When the aqueous conversion of [Ce(H3SiO4)2(OH)(H2O)4] (capped octahedral, doublet, ligand bound by 2 O, protonated at O ×6) to [Ce(H2SiO4)(H3SiO4)(H2O)4] (capped octahedral, doublet, ligand bound by 3 O, protonated at O ×5) (balanced by liquid water; ligand, in any protonation state: silicate) is calculated with ωB97M-V/SMD//B3LYP-D4 with 12 explicit outer waters and a learned potential's vibrations (remark: not checked against measurements; unsure by about 10 kJ/mol), the ΔG⦵ at 25 °C is 26.0 kJ mol⁻¹.

When the aqueous conversion of [Sn(C6H5O2)(H2O)2]⁺ (distorted seesaw, singlet, ligand bound by 1 phenolic O and 1 phenolic OH, protonated at coordinated phenolic O) to [Sn(C6H5O2)(H2O)3]⁺ (seesaw, singlet, ligand bound by 1 phenolic O, protonated at phenolic O) (balanced by liquid water; ligand, in any protonation state: catecholate) is calculated with LC-ωPBE-D3(BJ)/SMD//B3LYP-D4 with no outer waters (remark: not checked against measurements), the ΔG⦵ at 25 °C is 22.8 kJ mol⁻¹.

We ran PBE0-D3(BJ)/SMD//B3LYP-D4 with no outer waters on the aqueous conversion of [Ce(HPO4)(H2PO4)(H2O)4] (distorted pentagonal bipyramidal, doublet, ligand bound by 3 phosphoryl O, protonated at phosphoryl O ×3) to [Ce(HPO4)(H2PO4)(H2O)7] (tricapped trigonal prismatic, doublet, ligand bound by 2 phosphoryl O, protonated at phosphoryl O ×3) (balanced by liquid water; ligand, in any protonation state: phosphate) (remark: not checked against measurements) and found that its ΔG⦵ at 25 °C is 24.7 kJ mol⁻¹.

When the aqueous conversion of [Cu(NH3)2(H2O)4]³⁺ (octahedral, triplet) to [Cu(NH3)2(H2O)4]³⁺ (octahedral, singlet) is calculated with r²SCAN-D4/SMD//B3LYP-D4 with no outer waters (remark: not checked against measurements), the ΔG⦵ at 25 °C is 21.6 kJ mol⁻¹.

We ran ωB97M-V/SMD//B3LYP-D4 with 12 explicit outer waters and a learned potential's vibrations on the aqueous conversion of [Ca(C2H5O7P2)(H2O)6]⁻ (pentagonal bipyramidal, singlet, ligand bound by 1 phosphoryl O, protonated at alcohol O and phosphoryl O) to [Ca(C2H5O7P2)(H2O)4]⁻ (octahedral, singlet, ligand bound by 2 phosphoryl O, protonated at alcohol O and phosphoryl O) (balanced by liquid water; ligand, in any protonation state: 1-hydroxyethane-1,1-diphosphonate) (remark: not checked against measurements; unsure by about 10 kJ/mol) and found that its ΔG⦵ at 25 °C is 5.0 kJ mol⁻¹.

We ran PBE0-D3(BJ)/SMD//B3LYP-D4 with no outer waters on the aqueous conversion of [Fe(C2H7NO)(OH)(H2O)2]⁺ (distorted trigonal bipyramidal, quintet, ligand bound by 1 alcohol OH and 1 amine N, protonated at coordinated alcohol O) to [Fe(C2H7NO)(OH)(H2O)3]⁺ (trigonal bipyramidal, quintet, ligand bound by 1 amine N, protonated at alcohol O) (balanced by liquid water; ligand, in any protonation state: ethanolamine) (remark: not checked against measurements) and found that its ΔG⦵ at 25 °C is 10.7 kJ mol⁻¹.

We ran ωB97M-V/SMD//B3LYP-D4 with 12 explicit outer waters and a learned potential's vibrations on the aqueous conversion of [Y(C3H2O4)(OH)(H2O)4] (capped trigonal prismatic, singlet, ligand bound by 2 carboxyl O) to [Y(C3H2O4)(OH)(H2O)6] (dodecahedral, singlet, ligand bound by 1 carboxyl O) (balanced by liquid water; ligand, in any protonation state: malonate) (remark: not checked against measurements; unsure by about 10 kJ/mol) and found that its ΔG⦵ at 25 °C is 4.0 kJ mol⁻¹.

We ran ωB97M-V/SMD//B3LYP-D4 with no outer waters on the aqueous conversion of [Ta(C3H4O3)(OH)4]⁻ (distorted octahedral, singlet, ligand bound by 1 alcohol O and 1 carboxyl O) to [TaO(C3H4O3)(OH)2]⁻ (square pyramidal, singlet, ligand bound by 1 alcohol O and 1 carboxyl O) (balanced by liquid water; ligand, in any protonation state: L-lactate) (remark: not checked against measurements) and found that its ΔG⦵ at 25 °C is 14.7 kJ mol⁻¹.

When the aqueous conversion of [Ba(C3H2O4)(H2O)6] (dodecahedral, singlet, ligand bound by 2 carboxyl O) to [Ba(C3H2O4)(H2O)6] (square antiprismatic, singlet, ligand bound by 2 carboxyl O) (ligand, in any protonation state: malonate) is calculated with ωB97M-V/SMD//B3LYP-D4 with 12 explicit outer waters and a learned potential's vibrations (remark: not checked against measurements; unsure by about 10 kJ/mol), the ΔG⦵ at 25 °C is 10.0 kJ mol⁻¹.

When the aqueous conversion of [Y(H2PO4)2(H2O)6]⁺ (square antiprismatic, singlet, ligand bound by 2 phosphoryl O, protonated at phosphoryl O ×4) to [Y(H2PO4)2(H2O)5]⁺ (dodecahedral, singlet, ligand bound by 2 phosphoryl O and 1 phosphoryl OH, protonated at coordinated phosphoryl O and phosphoryl O ×3) (balanced by liquid water; ligand, in any protonation state: phosphate) is calculated with LC-ωPBE-D3(BJ)/SMD//B3LYP-D4 with no outer waters (remark: not checked against measurements), the ΔG⦵ at 25 °C is 10.2 kJ mol⁻¹.

We ran LC-ωPBE-D3(BJ)/SMD//B3LYP-D4 with no outer waters on the aqueous conversion of [Sn(C2H8NO)2(OH)2]²⁺ (distorted seesaw, singlet, ligand bound by 2 alcohol OH, protonated at amine N ×2 and coordinated alcohol O ×2) to [Sn(C2H7NO)(C2H8NO)(OH)]²⁺ (seesaw, singlet, ligand bound by 2 alcohol OH and 1 amine N, protonated at amine N and coordinated alcohol O ×2) (balanced by liquid water; ligand, in any protonation state: ethanolamine) (remark: not checked against measurements) and found that its ΔG⦵ at 25 °C is -1.3 kJ mol⁻¹.

We ran ωB97M-V/SMD//B3LYP-D4 with no outer waters on the aqueous conversion of [Ru(C10H13N2O8)(H2O)] (octahedral, doublet, ligand bound by 2 amine N and 3 carboxyl O, protonated at carboxyl O) to [Ru(C10H13N2O8)] (octahedral, doublet, ligand bound by 2 amine N and 4 carboxyl O, protonated at carboxyl O) (balanced by liquid water; ligand, in any protonation state: ethylenediaminetetraacetate) (remark: not checked against measurements) and found that its ΔG⦵ at 25 °C is 11.0 kJ mol⁻¹.

When the aqueous conversion of [VF2(OH)(H2O)3] (octahedral, triplet) to [VF2(OH)(H2O)2] (trigonal bipyramidal, triplet) (balanced by liquid water) is calculated with LC-ωPBE-D3(BJ)/SMD//B3LYP-D4 with no outer waters (remark: not checked against measurements), the ΔG⦵ at 25 °C is 0.6 kJ mol⁻¹.

When the aqueous conversion of [RuO2(C4H4O6)(H2O)] (trigonal bipyramidal, triplet, ligand bound by 1 alcohol O and 1 carboxyl O, protonated at alcohol O and carboxyl O) to [RuO(C4H5O6)(OH)3] (square pyramidal, singlet, ligand bound by 1 alcohol O, protonated at alcohol O and carboxyl O ×2) (balanced by liquid water; ligand, in any protonation state: L-tartrate) is calculated with r²SCAN-D4/SMD//B3LYP-D4 with no outer waters (remark: not checked against measurements), the ΔG⦵ at 25 °C is 10.1 kJ mol⁻¹.

When the aqueous conversion of [Hf(H3SiO4)2(OH)3(H2O)]⁻ (octahedral, singlet, ligand bound by 2 O, protonated at O ×6) to [Hf(H3SiO4)2(OH)3]⁻ (trigonal bipyramidal, singlet, ligand bound by 2 O, protonated at O ×6) (balanced by liquid water; ligand, in any protonation state: silicate) is calculated with ωB97M-V/SMD//B3LYP-D4 with no outer waters (remark: not checked against measurements), the ΔG⦵ at 25 °C is 19.4 kJ mol⁻¹.

We ran ωB97M-V/SMD//B3LYP-D4 with no outer waters on the aqueous conversion of [Y(C5H7O2)(OH)(H2O)5]⁺ (square antiprismatic, singlet, ligand bound by 2 carbonyl O) to [Y(C5H7O2)(OH)(H2O)3]⁺ (octahedral, singlet, ligand bound by 2 carbonyl O) (balanced by liquid water; ligand, in any protonation state: acetylacetonate) (remark: not checked against measurements) and found that its ΔG⦵ at 25 °C is 8.8 kJ mol⁻¹.

When the aqueous conversion of [Sb(C4H4O6)(OH)4]⁻ (octahedral, singlet, ligand bound by 1 alcohol O and 1 carboxyl O, protonated at alcohol O and carboxyl O) to [Sb(C4H3O6)(OH)3]⁻ (octahedral, singlet, ligand bound by 1 alcohol O and 2 carboxyl O, protonated at alcohol O) (balanced by liquid water; ligand, in any protonation state: L-tartrate) is calculated with PBE0-D3(BJ)/SMD//B3LYP-D4 with no outer waters (remark: not checked against measurements), the ΔG⦵ at 25 °C is -2.4 kJ mol⁻¹.

We ran PBE0-D3(BJ)/SMD//B3LYP-D4 with no outer waters on the aqueous conversion of [Ag(C10H12N2O8)(H2O)]³⁻ (roughly trigonal bipyramidal, singlet, ligand bound by 2 amine N and 2 carboxyl O) to [Ag(C10H12N2O8)]³⁻ (trigonal prismatic, singlet, ligand bound by 2 amine N and 4 carboxyl O) (balanced by liquid water; ligand, in any protonation state: ethylenediaminetetraacetate) (remark: not checked against measurements) and found that its ΔG⦵ at 25 °C is -3.5 kJ mol⁻¹.

When the aqueous conversion of [BiBr(H2O)7]²⁺ (dodecahedral, singlet) to [BiBr(H2O)6]²⁺ (pentagonal bipyramidal, singlet) (balanced by liquid water) is calculated with ωB97M-V/SMD//B3LYP-D4 with no outer waters (remark: not checked against measurements), the ΔG⦵ at 25 °C is 7.9 kJ mol⁻¹.

We ran PBE0-D3(BJ)/SMD//B3LYP-D4 with no outer waters on the aqueous conversion of [GeF(H2O)2]⁺ (trigonal pyramidal, singlet) to [GeF(H2O)3]⁺ (seesaw, singlet) (balanced by liquid water) (remark: not checked against measurements) and found that its ΔG⦵ at 25 °C is 4.3 kJ mol⁻¹.

When the aqueous conversion of [Au(C2H7NO)2(H2O)]³⁺ (square planar, singlet, ligand bound by 1 alcohol OH and 2 amine N, protonated at alcohol O and coordinated alcohol O) to [Au(C2H7NO)2(H2O)2]³⁺ (square planar, singlet, ligand bound by 2 amine N, protonated at alcohol O ×2) (balanced by liquid water; ligand, in any protonation state: ethanolamine) is calculated with r²SCAN-D4/SMD//B3LYP-D4 with no outer waters (remark: not checked against measurements), the ΔG⦵ at 25 °C is -0.9 kJ mol⁻¹.

When the aqueous conversion of [As(C2O4)2(OH)2]⁻ (octahedral, singlet, ligand bound by 4 carboxyl O) to [As(C2HO4)(C2O4)(OH)3]⁻ (octahedral, singlet, ligand bound by 3 carboxyl O, protonated at carboxyl O) (balanced by liquid water; ligand, in any protonation state: oxalate) is calculated with r²SCAN-D4/SMD//B3LYP-D4 with no outer waters (remark: not checked against measurements), the ΔG⦵ at 25 °C is 26.9 kJ mol⁻¹.

We ran ωB97M-V/SMD//B3LYP-D4 with 12 explicit outer waters and a learned potential's vibrations on the aqueous conversion of [Pb(C2H4NO2)2] (pyramidal, with the ion at the apex, singlet, ligand bound by 2 amine N and 2 carboxyl O) to [Pb(C2H4NO2)2(H2O)] (square pyramidal, singlet, ligand bound by 2 amine N and 2 carboxyl O) (balanced by liquid water; ligand, in any protonation state: glycinate) (remark: not checked against measurements; unsure by about 10 kJ/mol) and found that its ΔG⦵ at 25 °C is 2.0 kJ mol⁻¹.

When the aqueous conversion of [CuI2(H2O)3] (square pyramidal, doublet) to [CuI2(H2O)4] (octahedral, doublet) (balanced by liquid water) is calculated with ωB97M-V/SMD//B3LYP-D4 with 12 explicit outer waters and a learned potential's vibrations (remark: not checked against measurements; unsure by about 10 kJ/mol), the ΔG⦵ at 25 °C is 14.0 kJ mol⁻¹.

When the aqueous conversion of [Cd(C4H4O6)(OH)(H2O)2]⁻ (distorted octahedral, singlet, ligand bound by 2 alcohol OH and 1 carboxyl O, protonated at coordinated alcohol O ×2) to [Cd(C4H3O6)(H2O)4]⁻ (trigonal prismatic, singlet, ligand bound by 1 alcohol O and 1 carboxyl O, protonated at alcohol O) (balanced by liquid water; ligand, in any protonation state: L-tartrate) is calculated with LC-ωPBE-D3(BJ)/SMD//B3LYP-D4 with no outer waters (remark: not checked against measurements), the ΔG⦵ at 25 °C is 12.8 kJ mol⁻¹.

We ran r²SCAN-D4/SMD//B3LYP-D4 with no outer waters on the aqueous conversion of [Fe(C3H4N2)2(OH)(H2O)3]²⁺ (octahedral, sextet, ligand bound by 2 ring N, protonated at ring N ×2) to [Fe(C3H4N2)2(OH)(H2O)2]²⁺ (trigonal bipyramidal, sextet, ligand bound by 2 ring N, protonated at ring N ×2) (balanced by liquid water; ligand, in any protonation state: pyrazole) (remark: not checked against measurements) and found that its ΔG⦵ at 25 °C is 22.4 kJ mol⁻¹.

When the aqueous conversion of [Ge(C4H5O5)(OH)3] (tetrahedral, singlet, ligand bound by 1 alcohol O, protonated at carboxyl O ×2) to [Ge(C4H4O5)(OH)2(H2O)] (trigonal bipyramidal, singlet, ligand bound by 1 alcohol O and 1 carboxyl O, protonated at carboxyl O) (balanced by liquid water; ligand, in any protonation state: L-malate) is calculated with r²SCAN-D4/SMD//B3LYP-D4 with no outer waters (remark: not checked against measurements), the ΔG⦵ at 25 °C is -10.2 kJ mol⁻¹.

When the aqueous conversion of [Sn(HSO4)(H2O)4]⁺ (roughly square pyramidal, singlet, ligand bound by 1 sulfuryl O, protonated at sulfuryl O) to [Sn(HSO4)(H2O)3]⁺ (seesaw, singlet, ligand bound by 1 sulfuryl O, protonated at sulfuryl O) (balanced by liquid water; ligand, in any protonation state: sulfate) is calculated with LC-ωPBE-D3(BJ)/SMD//B3LYP-D4 with no outer waters (remark: not checked against measurements), the ΔG⦵ at 25 °C is -12.6 kJ mol⁻¹.

We ran ωB97M-V/SMD//B3LYP-D4 with no outer waters on the aqueous conversion of [Hf(C6H5O3)(OH)3(H2O)] (distorted octahedral, singlet, ligand bound by 1 carbonyl O and 1 phenolic O) to [Hf(C6H5O3)(OH)3(H2O)2] (pentagonal bipyramidal, singlet, ligand bound by 1 carbonyl O and 1 phenolic O) (balanced by liquid water; ligand, in any protonation state: maltolate) (remark: not checked against measurements) and found that its ΔG⦵ at 25 °C is 25.0 kJ mol⁻¹.

We ran LC-ωPBE-D3(BJ)/SMD//B3LYP-D4 with no outer waters on the aqueous conversion of [Ca(C2H4O7P2)(H2O)5]²⁻ (pentagonal bipyramidal, singlet, ligand bound by 2 phosphoryl O, protonated at alcohol O) to [Ca(C2H4O7P2)(H2O)4]²⁻ (pentagonal bipyramidal, singlet, ligand bound by 3 phosphoryl O, protonated at alcohol O) (balanced by liquid water; ligand, in any protonation state: 1-hydroxyethane-1,1-diphosphonate) (remark: not checked against measurements) and found that its ΔG⦵ at 25 °C is -6.4 kJ mol⁻¹.

When the aqueous conversion of [Hg(C3H2O4)2(H2O)]²⁻ (distorted seesaw, singlet, ligand bound by 3 carboxyl O) to [Hg(C3H2O4)2(H2O)2]²⁻ (trigonal bipyramidal, singlet, ligand bound by 3 carboxyl O) (balanced by liquid water; ligand, in any protonation state: malonate) is calculated with PBE0-D3(BJ)/SMD//B3LYP-D4 with no outer waters (remark: not checked against measurements), the ΔG⦵ at 25 °C is 13.9 kJ mol⁻¹.

When the aqueous conversion of [Fe(H3SiO4)2(H2O)4] (octahedral, quintet, ligand bound by 2 O, protonated at O ×6) to [Fe(H3SiO4)2(H2O)3] (trigonal bipyramidal, quintet, ligand bound by 2 O, protonated at O ×6) (balanced by liquid water; ligand, in any protonation state: silicate) is calculated with ωB97M-V/SMD//B3LYP-D4 with 12 explicit outer waters and a learned potential's vibrations (remark: not checked against measurements; unsure by about 10 kJ/mol), the ΔG⦵ at 25 °C is 10.0 kJ mol⁻¹.